DFT results

Within ωB97M-V//r2SCAN+rVV10, the reaction Y* + TaF5(g) → [1 Ta in Y's place, with 2 F adsorbed]* + YF3(g) at a top Y atom (originally bonded to 5 O) on clean bixbyite Y2O3(111) (periodic surface cell, 1.94 nm² in area) (remark: not checked against measurements) is found to have a conversion energy ΔE_conv of -3.18 eV. Within rev-vdW-DF2//r2SCAN+rVV10, the reaction Ca* + NbF5(g) → [1 Nb in Ca's place, with 3 F adsorbed]* + CaF2(g) at a top Ca atom (originally bonded to 5 O) on bare CaO(100) (1.37 nm² cell) (remark: not checked against measurements) is found to have a conversion energy ΔE_conv of -1.63 eV. The reaction Ti* + NbCl5(g) → [1 Nb in Ti's place, with 1 Cl adsorbed]* + TiCl4(g) at a top Ti atom (originally bonded to 5 O) on bare anatase TiO2(101) (1.55 nm² cell) was studied in rev-vdW-DF2//r2SCAN+rVV10 (remark: not checked against measurements), where its conversion energy ΔE_conv equals -0.81 eV. Within rev-vdW-DF2//r2SCAN+rVV10, the reaction La* + HfCl4(g) → [1 Hf in La's place, with 1 Cl adsorbed]* + LaCl3(g) at a top La atom (originally bonded to 6 O) on adsorbate-free hexagonal La2O3(0001) surface (periodic surface cell, 1.20 nm² in area) (remark: not checked against measurements) is found to have a conversion energy ΔE_conv of -0.45 eV. The reaction Cu* + Ga(CH3)3(g) → [1 Ga in Cu's place, with 2 CH3 adsorbed]* + Cu(CH3)(g) at a top Cu atom (originally bonded to 1 O) on bare Cu2O(111) (1.24 nm² cell) was studied in rev-vdW-DF2//r2SCAN+rVV10 (remark: not checked against measurements), where its conversion energy ΔE_conv equals 0.09 eV. Within r2SCAN+rVV10, the reaction Co* + MoF6(g) → [1 Mo in Co's place, with 4 F adsorbed]* + CoF2(g) at a top Co atom (originally bonded to 5 O) on bare (100) facet of CoO (periodic surface cell, 1.42 nm² in area) (remark: not checked against measurements; the new atom lies far from the old one's site) is found to have a conversion energy ΔE_conv of -0.85 eV.